Simulation summary

1. MgAu2Ga [Fm-3m]: r2SCAN meta-GGA root mean square Fermi velocity 12.47 10⁵ m/s
2. Y3Pd9B2 [P4/mmm]: r2SCAN meta-GGA root mean square Fermi velocity 3.12 10⁵ m/s, plasma frequency anisotropy ωp,mid/ωp,min 1.6
3. PdBe₅ [F4̄3m]: r2SCAN meta-GGA root mean square Fermi velocity 4.90 10⁵ m/s
4. Na₉Sn₄ [P6₃/mmc]: r2SCAN meta-GGA root mean square Fermi velocity 5.17 10⁵ m/s, plasma frequency anisotropy ωp,mid/ωp,min 2.3
5. KMnTe2 [I-4m2]: r2SCAN meta-GGA root mean square Fermi velocity 4.38 10⁵ m/s, difference in squared plasma frequency (majority spin minus minority spin) 5.7 eV²
6. rock-salt LaO [Fm-3m]: r2SCAN meta-GGA root mean square Fermi velocity 7.60 10⁵ m/s
7. VFeCo [I4mm]: r2SCAN meta-GGA root mean square Fermi velocity 3.62 10⁵ m/s, difference in squared plasma frequency (majority spin minus minority spin) -2.1 eV²
8. CsPd₆B₂ [P3̄1m]: r2SCAN meta-GGA root mean square Fermi velocity 8.01 10⁵ m/s, plasma frequency anisotropy ωp,mid/ωp,min 2.8
9. Y3Ru2Te2 [R-3m]: r2SCAN meta-GGA root mean square Fermi velocity 3.59 10⁵ m/s, plasma frequency anisotropy ωp,mid/ωp,min 1.5
10. FeNiPt2 [P4/mmm]: r2SCAN meta-GGA root mean square Fermi velocity 6.17 10⁵ m/s
11. Mo₅Ge₃ [I4/mcm]: r2SCAN meta-GGA root mean square Fermi velocity 3.27 10⁵ m/s
12. ThMn₂Fe₃ [P6mm]: r2SCAN meta-GGA root mean square Fermi velocity 1.69 10⁵ m/s, difference in squared plasma frequency (majority spin minus minority spin) 0.0 eV²
13. Na₂LuZn₃Ge₃ [P3m1]: r2SCAN meta-GGA root mean square Fermi velocity 5.85 10⁵ m/s, plasma frequency anisotropy ωp,mid/ωp,min 1.2
14. Ba₄AlSi₃ [Amm2]: r2SCAN meta-GGA root mean square Fermi velocity 2.46 10⁵ m/s
15. YRuSi [P4/nmm]: r2SCAN meta-GGA root mean square Fermi velocity 3.86 10⁵ m/s, plasma frequency anisotropy ωp,mid/ωp,min 1.0
16. Lu3Ni2Ir4B3 [C2]: r2SCAN meta-GGA root mean square Fermi velocity 2.53 10⁵ m/s
17. Ir₃PtB [P3m1]: r2SCAN meta-GGA root mean square Fermi velocity 4.94 10⁵ m/s
18. MoNiP₂ [P6₃/mmc]: r2SCAN meta-GGA root mean square Fermi velocity 4.78 10⁵ m/s
19. Cu₃Zr₅Te₁₂ [P2/m]: r2SCAN meta-GGA root mean square Fermi velocity 3.18 10⁵ m/s
20. ScNi [Cmcm]: r2SCAN meta-GGA root mean square Fermi velocity 4.22 10⁵ m/s, plasma frequency anisotropy ωp,mid/ωp,min 1.5
21. Ti₂Pd₂In [P4/mbm]: r2SCAN meta-GGA root mean square Fermi velocity 3.24 10⁵ m/s
22. Y₅Rh₃ [P6₃/mcm]: r2SCAN meta-GGA root mean square Fermi velocity 2.38 10⁵ m/s
23. In₅Sn₃ [Cmcm]: r2SCAN meta-GGA root mean square Fermi velocity 8.05 10⁵ m/s, plasma frequency anisotropy ωp,mid/ωp,min 3.3
24. KBaPd4Bi4 [P4mm]: r2SCAN meta-GGA root mean square Fermi velocity 5.15 10⁵ m/s, plasma frequency anisotropy ωp,mid/ωp,min 2.2